Compound, Space group, Theory, Theoretical energy band gap [eV]
Zr₄TiGa, P4/mmm, HISS, 0.00